DFT results

EV93 run on Rh, thin film exposing the (0001) face, about 13 Å thick finished: density of states N(E) averaged over approximately EF ± 0.2 eV = 1.756 states/eV per atom
HSE run on Ca3CuN2O [P4/mmm, tetragonal], (110) slab, 9.8 Å film finished: density of states N(E) averaged over approximately EF ± 0.2 eV = 0.357 states/eV per atom